Computed values

amorphous InGaZnO4 (cooled at 270 K/ps), O atom (bonded to 3 In and 1 Ga at 1.90 to 2.36 Å), defect-free, quenched sample 3 by r2SCAN with semicore states (remark: such values missed their lab check; a learned potential made the glass) => C_Q(¹⁷O) -2.87 MHz
amorphous mixed oxide of indium, gallium and zinc in the atomic proportions 2:1:2, O atom (bonded to 1 In, 1 Ga and 2 Zn; 3.05 Å from the defect) at interstitial H (charge +1; as a hydroxyl; nearest metals Zn at 2.5 Å, Zn at 2.5 Å, Zn at 2.5 Å, In at 2.6 Å and In at 2.7 Å) by HSE06 on r2SCAN geometries (remark: such values missed their lab check; a learned potential made the glass; the structure isn't a minimum in HSE06) => C_Q(¹⁷O) -1.88 MHz
amorphous mixed oxide of indium, gallium and zinc in the atomic proportions 1:2:1, O atom (bonded to 3 In and 1 Zn; 3.06 Å from the defect) at interstitial H (charge +1; as a hydroxyl; nearest metals Ga at 2.4 Å, In at 2.6 Å, In at 2.7 Å, In at 2.9 Å and In at 3.0 Å) by LAK on r2SCAN geometries (remark: such values missed their lab check; a learned potential made the glass) => C_Q(¹⁷O) -2.93 MHz
amorphous mixed oxide of indium, gallium and zinc in the atomic proportions 1:3:2, O atom (bonded to 1 In, 1 Ga and 1 Zn; 2.98 Å from the defect) at an O vacancy (charge +2; the missing O was bonded to 3 Ga; nearest metals Ga at 2.3 Å, Ga at 2.6 Å, Ga at 2.8 Å, Ga at 2.8 Å and Zn at 2.9 Å) by r2SCAN meta-GGA (remark: such values missed their lab check; a learned potential made the glass) => C_Q(¹⁷O) 5.37 MHz, η (EFG) 0.62
amorphous In-Zn oxide (In:Zn = 1:3), O atom (bonded to 1 In and 3 Zn; 3.79 Å from the defect) at an O vacancy (charge +2; the missing O was bonded to 2 In and 2 Zn; nearest metals In at 1.6 Å, Zn at 2.8 Å, In at 2.8 Å, Zn at 3.2 Å and Zn at 3.2 Å) by LAK on r2SCAN geometries (remark: such values missed their lab check; a learned potential made the glass; includes a lasting rearrangement of the glass) => C_Q(¹⁷O) -1.56 MHz
amorphous mixed oxide of indium, gallium and zinc in the atomic proportions 1:1:2, O atom (bonded to 2 Ga and 1 Zn at 1.84 to 1.96 Å), quenched sample no. 4, free of defects by LAK on r2SCAN geometries (remark: such values missed their lab check; a learned potential made the glass) => C_Q(¹⁷O) 5.26 MHz
amorphous In-Zn-O with In:Zn = 1:5, O atom (neighbours Zn at 1.90 Å (which has 3 O), Zn at 1.92 Å (4 O), Zn at 2.01 Å (4 O), Zn at 2.04 Å (4 O); 2.4 Å from the defect) at an O vacancy (charge +2; the missing O was bonded to 4 Zn; nearest metals Zn at 1.9 Å, Zn at 2.3 Å, Zn at 2.3 Å, Zn at 2.6 Å and Zn at 3.1 Å) by r2SCAN meta-GGA (remark: such values missed their lab check; a learned potential made the glass) => C_Q(¹⁷O) -2.01 MHz, η (EFG) 0.69
amorphous mixed oxide of indium, gallium and zinc in the atomic proportions 5:1:3, O atom (bonded to 2 In, 1 Ga and 1 Zn; 2.79 Å from the defect) at an O vacancy holding one H (charge -1; as H on metal; the missing O was bonded to 1 Ga and 2 Zn; nearest metals In at 1.6 Å, In at 1.8 Å, Zn at 1.9 Å, Zn at 3.5 Å and In at 3.6 Å) by HSE06 on r2SCAN geometries (remark: such values missed their lab check; a learned potential made the glass; it may ionize in a larger cell; metals trap two of the electrons, and in HSE06 such forms are almost never as stable as charge +1) => C_Q(¹⁷O) 3.57 MHz
amorphous In-Zn-O with In:Zn = 2:1, O atom (bonded to 2 In and 2 Zn; 3.09 Å from the defect) at interstitial H (charge +1; as a hydroxyl; nearest metals In at 2.6 Å, In at 2.6 Å, Zn at 2.7 Å, Zn at 2.8 Å and Zn at 3.0 Å) by LAK on r2SCAN geometries (remark: such values missed their lab check; a learned potential made the glass; includes a lasting rearrangement of the glass) => C_Q(¹⁷O) 2.49 MHz
amorphous mixed oxide of indium, gallium and zinc in the atomic proportions 2:2:1, O atom (bonded to 1 In, 1 Ga and 1 Zn at 1.89 to 2.07 Å), quenched sample no. 4, free of defects by r2SCAN meta-GGA (remark: such values missed their lab check; a learned potential made the glass) => C_Q(¹⁷O) 3.36 MHz, η (EFG) 0.39
amorphous mixed oxide of indium, gallium and zinc in the atomic proportions 5:1:6, O atom (bonded to 3 In and 1 Zn; 3.76 Å from the defect) at interstitial H (charge -1; as a hydroxyl; nearest metals Zn at 2.4 Å, In at 2.6 Å, In at 2.8 Å, In at 2.9 Å and In at 3.1 Å) by HSE06 on r2SCAN geometries (remark: such values missed their lab check; a learned potential made the glass; metals trap two of the electrons, and in HSE06 such forms are almost never as stable as charge +1; includes a lasting rearrangement of the glass) => C_Q(¹⁷O) 2.91 MHz
amorphous mixed oxide of indium, gallium and zinc in the atomic proportions 4:1:1, O atom (bonded to 3 In at 2.00 to 2.19 Å), quenched sample no. 3, free of defects by r2SCAN with semicore states (remark: such values missed their lab check; a learned potential made the glass) => C_Q(¹⁷O) 4.70 MHz
amorphous In-Ga-O with In:Ga = 1:1, O atom (bonded to 2 In and 1 Ga at 1.84 to 2.20 Å), quenched sample no. 4, free of defects by r2SCAN with semicore states (remark: such values missed their lab check; a learned potential made the glass) => C_Q(¹⁷O) 2.75 MHz
a-In$_2$O$_3$, O atom (bonded to 4 In; 2.74 Å from the defect) at an O vacancy holding one H (charge -1; as H on metal; the missing O was bonded to 3 In; nearest metals In at 1.8 Å, In at 1.9 Å, In at 2.2 Å, In at 3.5 Å and In at 3.5 Å) by r2SCAN meta-GGA (remark: such values missed their lab check; a learned potential made the glass; it may ionize in a larger cell; metals trap two of the electrons, and in HSE06 such forms are almost never as stable as charge +1) => C_Q(¹⁷O) -2.67 MHz, η (EFG) 0.39
amorphous Ga2O3, O atom (bonded to 4 Ga; 3.62 Å from the defect) at interstitial H (charge -1; as H on metal; nearest metals Ga at 1.6 Å, Ga at 2.8 Å, Ga at 2.9 Å, Ga at 3.0 Å and Ga at 3.2 Å) by r2SCAN meta-GGA (remark: such values missed their lab check; a learned potential made the glass; usually not the lowest form at this charge) => C_Q(¹⁷O) -2.48 MHz, η (EFG) 0.76
amorphous In-Zn-O with In:Zn = 1:1, O atom (bonded to 1 In and 2 Zn; 3.48 Å from the defect) at an O vacancy (charge +2; the missing O was bonded to 1 In and 3 Zn; nearest metals Zn at 2.0 Å, Zn at 2.2 Å, Zn at 2.5 Å, In at 2.6 Å and Zn at 3.4 Å) by LAK on r2SCAN geometries (remark: such values missed their lab check; a learned potential made the glass) => C_Q(¹⁷O) 3.31 MHz